Relaxed structures from a DFT study of a free-standing 0.71 nm thick (001) film of Os2Al3 (I4/mmm); 5 atomic layers, both faces Al-terminated and cut 1.26 Å above the next Os layer

They can include metastable forms, forms that only their symmetry keeps from distorting, and reference structures, such as a clean host or a free molecule. Many lattices were held, and may come from another functional.

A film (3 Al and 2 Os atoms), relaxed in PBEsol:
5
Lattice="3.1061 0 0 0 3.1061 0 0 0 20.5" pbc="T T F"
Al 0 0 7.52
Os 1.553 1.553 8.725
Al 0 0 10.25
Os 1.553 1.553 11.775
Al 0 0 12.98

A film (3 Al and 2 Os atoms), relaxed in r2SCAN:
5
Lattice="3.1061 0 0 0 3.1061 0 0 0 20.5" pbc="T T F"
Al 0 0 7.533
Os 1.553 1.553 8.713
Al 0 0 10.25
Os 1.553 1.553 11.787
Al 0 0 12.967
